With DFT-LDA, we obtain for N-doped Pca2₁ ZrO2 with N substituting on 3.12% of the anion sublattice and compensating O vacancies on 1.56% of O sites ((111) film at 0% biaxial strain, Zr32O61N2 cell, uniform polarization reversal with the polar and spacer layers swapping roles) (remark: the same calculation in r2SCAN+rVV10 missed its lab check; real films switch at far lower fields) an intrinsic coercive field from the maximum slope of the switching path, forward of 10.5 MV/cm and an intrinsic E_c from the steepest slope of the path (backward) of 6.5 MV/cm.